dissociative ionization of gaseous AlCl3(PH3) by electron impact to give AlCl3 + PH3⁺ + 2 e⁻ was studied in r2SCAN-D4//ωB97X-D3(BJ) (remark: not checked against measurements), where its thermochemical threshold Eth(0 K) equals 10.49 eV.
Within r²SCAN, the I2 stacking fault on (0001) in hexagonal Ru (#194) (remark: rough) is found to have a dilatation normal to the fault plane of 0.08 Å.
Within rev-vdW-DF2 on r2SCAN+rVV10 geometries, single Ta atom on freestanding 1H-MoS2 monolayer with two adjacent S column vacancies (four S atoms missing) (remark: not checked against measurements; leaving the opening costs more) is found to have a trans-sheet penetration energy barrier measured from the as-landed position of 1.80 eV.
gaseous VO(OH)2⁺ (singlet, cation of: dihydroxooxovanadium) was studied in ωB97X-D3(BJ), where its ZPE equals 0.851 eV, its smallest harmonic wavenumber equals 186 1/cm and its highest vibrational frequency in the harmonic approximation equals 3783 1/cm.
the aqueous cleavage of the Hf-O bond of Hf(OH)3-OHf(OH)3 (a cluster model of HfO2) by F⁻ (1 further explicit water, etchant at 1 mol/L, a path on which the metal first binds the new group) was studied in ωB97M-V/C-PCM//B3LYP-D4 (remark: this method missed its lab check; includes the metal's uptake of water; the metal may hold too few waters; with so few waters the separated reactants lie too high, so the etchant seems too reactive; forms with a further bridge, which can be much lower, were left out), where its Gibbs energy ΔG of the post-reactive complex relative to the reactants at infinite separation (25 °C) equals -70.3 kJ mol⁻¹.
Within r2SCAN+rVV10, a freestanding (011)-oriented HfO2 thin film 7 cation layers thick, cut from the ferroelectric orthorhombic Pca2_1 phase (bare slab, polar direction along c) (remark: not checked against measurements; includes the effect of the field from its faces' net charge; it may have no barrier to the lower form; only metastable) is found to have a slab energy in excess of the bulk crystal divided by the total area of both surfaces of 2.172 J m-2, a ΔE vs. bulk monoclinic (P21/c) of 764.1 meV per cation and an energy relative to the most stable structure found for this film of 44 meV per cation.
Within PBEsol on HSE06 geometries, the B–In complex (B_Si–In_Si) in Si (charge -1, spin 1/2, about C3v symmetry, nucleus: Si with 1 B at 2.04 Å and 3 Si at 2.39 Å, 2.04 Å from the atom with the most spin, mean of 3 alike) is found to have a Voronoi atomic spin population ρ of 0.017 electrons.
Within r²SCAN, amorphous In_3Al_1Zn_2O_x (remark: a learned potential made the glass; not checked against measurements; sensitive to soft modes) is found to have an ionic part of the static dielectric constant of 10.2.
Within ωB97M-V//ωB97X-D3(BJ), gaseous V(vinyl)Cl3 (name: trichloro(vinyl)vanadium) is found to have a V(3d) character of the attached electron's orbital at the anion's equilibrium geometry of 77 %, a Cl(3p) character of the attached electron's orbital at the anion's equilibrium geometry of 16 %, a C(2p) character of the attached electron's orbital at the anion's equilibrium geometry of 5 % and a r_rms of the extra electron's orbital in the relaxed anion of 1.4 Å.
The C–H complex (C_i–H_i) in cubic diamond (C) (charge -1, Cs symmetry, local vibrational mode: the highest of 7 found about its light atoms, mainly a stretch of C-H) was studied in HSE06 at r2SCAN's lattice, where its ω_harm equals 3826 1/cm.
Within harmonic transition-state theory on rev-vdW-DF2, the reaction TiCpCl3* + Al* → TiCpCl2* + AlCl* on Al-terminated Al3Ti(110) (remark: this method missed its lab check on barriers; a lower path, on which other bonds change too, may exist) is found to have a lg(k_rev/s⁻¹) at 300 °C, site-normalised, unit coverages of -1.3.
the gas-phase reaction Bi(NMe2)2 → Bi(NMe2) + NMe2 was studied in a collision-limit estimate on ωB97M(2)//PBE0-D3(BJ) (remark: not checked against measurements; a ground state's spin is unsure), where its log10 of an upper bound on the high-pressure rate constant in s⁻¹ at 200 °C equals 3.8, its log10 of an upper bound on the high-pressure rate constant in s⁻¹ at 300 °C equals 6.6 and its log10 of an upper bound on the high-pressure rate constant in s⁻¹ at 400 °C equals 8.5.